DFT results

| Compound | Space group | System | Theory | Theoretical minimum direct band gap [eV] |
|---|---|---|---|---|
| LaZnPS | R-3m | (11-20) surface, 8.6 Å film | HISS | 2.532 |
| Hf₂N₂O(010) surface | P2₁/m | 5.1 Å film | HISS | 2.915 |
| ordered Mg₀.₂₅Hg₀.₇₅Te(11-20) surface | R3m | 11.5 Å film | PBEsol+D3(BJ) | 0.998 |
| RbCl₂(100) surface | I4/mmm | 11.2 Å film | HSE06 | 3.437 |
| Ca₂O₂Cl₃(010) surface | C2/m | 8.0 Å film | HSE06 | 0.348 |
| MgZn₂S₃(100) surface | Cmc2₁ | 5.8 Å film | PBEsol | 3.159 |
| alpha-AgVO₃ | - | - | HISS | 3.877 |
| CaPtH₄ | Immm | - | HISS | 2.939 |
| SrSnF6 | Fm-3m | (001) surface, 17.5 Å film | HISS+SOC | 8.620 |
| CsGaCl3 | P-1 | (010) surface, 13.3 Å film | HSE06 | 5.047 |
| BaMg2Bi2 | I4/mmm | (101) surface, 8.8 Å film | HISS | 1.437 |
| InSnSe₃ | P-31m | nanosheet, 2 layers | mBEEF | 1.265 |